{"compound": "orthorhombic Nd3ReO7", "space_group": "Cmcm, #63", "method": "r2SCAN meta-GGA", "C44 [GPa]": 56.1, "C55 [GPa]": 83.6, "C66 [GPa]": 72.1}
{"compound": "monoclinic CuAu2F8", "space_group": "P2_1/c, #14", "method": "r2SCAN meta-GGA", "C11 [GPa]": 88.8, "C12 [GPa]": 32.0, "C13 [GPa]": 13.8, "C22 [GPa]": 84.7, "C23 [GPa]": 12.2, "C33 [GPa]": 30.9}
{"compound": "Sc3Au4Al2", "space_group": "C2/m", "method": "r2SCAN meta-GGA", "C46 [GPa]": -12.4}
{"compound": "hexagonal WMoRh6", "space_group": "P-6m2, #187", "method": "r2SCAN meta-GGA", "C11 [GPa]": 503, "C12 [GPa]": 190, "C13 [GPa]": 202, "C33 [GPa]": 553, "C44 [GPa]": 127}